DFT results

Task: estimate the AMSET without the carriers' screening of phonons (r2SCAN's bands fitted to HSE06's, with spin-orbit coupling) result for CsIn5Te8 [P2] (temperature: 600, bands: hse06, carriers: holes, doping: 19).
Answer: μp at 600 K from AMSET 4 cm² V⁻¹ s⁻¹, AMSET-calculated p-type mobility at 600 K along the axis with the second-highest mobility 6 cm² V⁻¹ s⁻¹, polar optical phonon (POP) fraction of intrinsic hole scattering at 600 K 85 %, 1/τ_POP (holes, pure crystal, 600 K) 339.6 per ps, hole mobility at p = 10¹⁹ cm⁻³ and 600 K (AMSET) 3 cm² V⁻¹ s⁻¹ and AMSET electrical conductivity at 600 K for a hole concentration of 10¹⁹ cm⁻³ 6 S/cm